DFT results

According to PET-OMat-S (machine-learned potential), Ba2InGa3 (space group Cm) has a bulk modulus B of 33 GPa.

According to PBEsol, Al7N4Sb3 (space group R3m) (remark: doubtful) has a density of states N(E) averaged over approximately E<sub>F</sub> ± 0.4 eV of 0.216 states/eV per atom.

According to PET-OMAD-S (machine-learned potential), La<sub>4</sub>NAsSb<sub>2</sub> (space group No. 10) (remark: without LO-TO splitting) has a highest Γ-point phonon frequency of 288 cm^-1.

At the r²SCAN level, Ta7Mo (space group Cmmm) (-1.6% biaxial strain in the (010) plane) shows a maximum first-shell Mo–neighbour separation r<sub>max</sub> of 2.779 Å and a lattice strain perpendicular to the (010) planes of 1.829 %.

According to optB88-vdW, Cu<sub>3</sub>Ni<sub>3</sub>Sn<sub>2</sub> (space group No. 69) has a calculated energy band gap of 0.00 eV.

According to r²SCAN, trigonal silver dicyanamide (AgC<sub>2</sub>N<sub>3</sub>) has a wavenumber of the lowest-lying optical phonon at the Brillouin zone centre (negative if imaginary) of 11.04 cm^-1, an average ε<sub>∞</sub> of 3.618, a n<sub>avg</sub> (long-wavelength limit, mean over directions) of 1.902 and a birefringence (n<sub>e</sub> − n<sub>o</sub>) of 0.632.

At the HSE06 level, Ga<sub>3</sub>AlAs<sub>4</sub> (space group No. 156) shows a wavenumber of the lowest-lying optical phonon at the Brillouin zone centre (negative if imaginary) of 52.31 cm^-1.

At the PBEsol level, Mg<sub>4</sub>Mn<sub>4</sub>Sn<sub>2</sub>SiGe (space group No. 44) shows a density of states N(E) averaged over approximately E<sub>F</sub> ± 0.4 eV of 0.575 states/eV per atom, a spin polarization near the Fermi level of -21.39 %, a VRH shear modulus G of 41.33 GPa, a Hill Young's modulus E<sub>H</sub> of 105.8 GPa, a highest Γ-point phonon frequency of the simulation cell of 332.5 cm^-1 and a largest local spin magnetic moment μ<sub>spin</sub> of 2.180 μB.

According to PBEsol, YSc<sub>2</sub>AlN<sub>4</sub> (space group No. 65) (remark: without LO-TO splitting) has a highest Γ-point phonon frequency of 635 cm^-1.

At the SevenNet-0 (machine-learned potential) level, In4AlSb3As2 (space group Imm2) (on the lattice of Ga4AlSb3As2) shows a wavenumber of the lowest-lying optical phonon at the Brillouin zone centre (negative if imaginary) of 26.53 cm^-1.

According to r²SCAN, Ti<sub>2</sub>CuPb (space group No. 123) has a density of states N(E) averaged over approximately E<sub>F</sub> ± 0.2 eV of 0.943 states/eV per atom and a ⟨v<sub>F</sub>⟩ of 3.203 10⁵ m/s.

According to HSE06, Ag<sub>4</sub>Zn<sub>2</sub>InGa (space group No. 65) (under uniaxial strain of +0.75% in the [001] direction) has a calculated energy band gap of 0.00 eV.

At the PET-MAD-S 1.6 (machine-learned potential) level, LiYRhBi (space group No. 216) shows a volume of 19.2 A^3/atom.

According to r²SCAN, HgZn<sub>5</sub>S<sub>4</sub>Te<sub>2</sub> (space group No. 146) has a direction-averaged hole mass m<sub>h</sub> (harmonic mean) of 0.334 m_0.

According to rVV10, WMo<sub>2</sub>S<sub>4</sub>Te<sub>2</sub> (space group No. 8) has a volume of 21.2 A^3/atom.

According to PBEsol, distrontium stannate (space group No. 64) has a static ε<sub>r</sub> of 21.8.

According to optB88-vdW, YSc3In4 (space group I4/mmm) has a density of states N(E) averaged over approximately E<sub>F</sub> ± 0.2 eV of 0.921 states/eV per atom.

According to PBEsol, Cs2KSc3Te6 (space group C2/m) has a calculated energy band gap of 0.69 eV.

At the r²SCAN level, Cu<sub>2</sub>ZnZrSe<sub>4</sub> (space group No. 82) (remark: doubtful) shows a direction-averaged hole mass m<sub>h</sub> (harmonic mean) of 0.736 m_0.

According to HSE03, Mg<sub>4</sub>CuGa (space group No. 97) (-3% (100) biaxial strain) has a volume of 19.1 A^3/atom.

At the HSE06 level, Hg<sub>3</sub>ZnS<sub>2</sub>Te<sub>2</sub> (space group No. 25) shows a calculated energy band gap of 0.22 eV.

At the r²SCAN level, ZrMoCo<sub>4</sub> (space group No. 216) shows a crystallographic density D<sub>x</sub> of 9.334 g/cm³, a nearest-neighbor distance averaged over all atoms of 2.504 Å, a cell length a of 6.701 Å and a ⟨d<sub>NN</sub>⟩ (Zr site, 16-fold coordination) of 2.809 Å.

According to LDA, Ca<sub>4</sub>PAsBr<sub>2</sub> (space group No. 10) (remark: doubtful: it includes the strain energy of another functional's geometry) has an E<sub>f</sub> of -1.72 eV atom⁻¹.

According to r²SCAN, Ga<sub>5</sub>N<sub>3</sub>As<sub>2</sub> (space group No. 160) (-1% (10-10) biaxial strain) has a volume of 15.3 A^3/atom.

According to PBEsol, Ti4Rh (space group R-3m) has an out-of-plane (c-axis) ρλ product of 14.70 10⁻¹⁶ Ω m², a Voigt-Reuss-Hill Poisson ratio ν<sub>VRH</sub> of 0.296, a longitudinal sound speed in the polycrystalline material of 6.162 km/s, a transverse acoustic velocity v<sub>T</sub> in polycrystalline form of 3.315 km/s and a Debye temperature (elastic) of 442.6 K.

According to PBEsol, PtTeSe (space group No. 31) has a volume of 22.8 A^3/atom.

According to r²SCAN, D019 MoIr<sub>3</sub> (+1.5% (0001) biaxial strain) has a wavenumber of the lowest-lying optical phonon at the Brillouin zone centre (negative if imaginary) of 93.44 cm^-1.

At the HSE06 level, ScInZr<sub>2</sub>C<sub>4</sub> (space group No. 65) shows a density of states N(E) averaged over approximately E<sub>F</sub> ± 0.2 eV of 0.439 states/eV per atom.

At the PET-OMAD-S (machine-learned potential) level, LaZnAl2Ge (space group Fmm2) shows a highest Γ-point phonon frequency of the simulation cell of 309.4 cm^-1.

At the rVV10 level, AgMg<sub>2</sub>BO<sub>4</sub> (space group No. 121) shows a calculated direct band gap of 2.459 eV.

According to HISS+SOC, K2PbCl6 (space group P-3m1) has a wavenumber of the lowest-lying optical phonon at the Brillouin zone centre (negative if imaginary) of -47.83 cm^-1.

At the WC level, zinc-blende SiGe (space group F-43m) (+1.5% biaxial strain in the (111) plane) shows a volume of 22.0 A^3/atom.